DFT results

GaInN₅Sc₃ (Cm, #8); LDA (VWN) (remark: doubtful: it includes the strain energy of another functional's geometry); energy of mixing from Sc3In2N5 and Sc3Ga2N5 in the C2/m structure 9.187 meV/atom